Calculated properties

With r2SCAN+rVV10, we obtain for the etch step (*O)2SiF2 + HF(g) → (*O)SiF3 + *OH (HF breaking the Si-O back bond, with a neighbouring group of the surface as the proton's relay; once the site has reacted with 1 HF) on amorphous SiO$_2$ slab with an areal density of 4.1 OH per nm² (at a site where one Si atom starts bonded to F at 1.57, F at 1.57, O at 1.61, O at 1.61 Å, 1.45 nm² cell) (remark: one patch of a glass that a learned potential made; one site of one small amorphous model; the surface is metastable, as it has a lower form) a Si-F distance at the transition state (a bond that the reaction forms) of 1.70 Å, a O-H distance at the transition state (a bond that the reaction forms, shorter of two) of 0.97 Å, a O-H distance at the transition state (a bond that the reaction forms, longer of two) of 1.94 Å, a F-H distance at the transition state (a bond that the reaction breaks) of 2.15 Å, a O-H distance at the transition state (a bond that the reaction breaks) of 2.14 Å and a Si-O distance at the transition state (a bond that the reaction breaks) of 1.71 Å.
Calculations on the etch step (*Si)2(*SiH)SiF + HF(g) + H2O(g) → (*Si)(*SiH)SiF2 + *SiH + H2O(g) (HF breaking the Si-Si back bond, with H2O as the proton's relay; biaxially strained by +2%) on Si(100)-(2×1):H with one H per dimer atom (1.23 nm² cell) with r2SCAN+rVV10 (remark: the saddle covers only part of the step) yield a Si-F distance at the transition state (a bond that the reaction forms) of 1.67 Å, a O-H distance at the transition state (a bond that the reaction forms) of 1.00 Å, a Si-H distance at the transition state (a bond that the reaction forms) of 2.07 Å, a F-H distance at the transition state (a bond that the reaction breaks) of 1.55 Å, a O-H distance at the transition state (a bond that the reaction breaks) of 1.06 Å and a Si-Si distance at the transition state (a bond that the reaction breaks) of 3.06 Å.